With r2SCAN ΔSCF on r2SCAN+rVV10 geometries, we obtain for a B atom (in BH2; bonded to 2 H, and to O of the surface) of reacted B2H6 (split into BH2 (on Hf and O) and BH4 (on Hf)) on clean m-HfO<sub>2</sub>(001) (at a coverage of 0.95/nm²) (remark: its lab check passed, but had no case like this; the surface is metastable, as it has a lower form; other products may be lower) a core-level B 1s binding energy (from the vacuum level of the adsorbate-free surface, calibrated to one measured line) of 196.77 eV.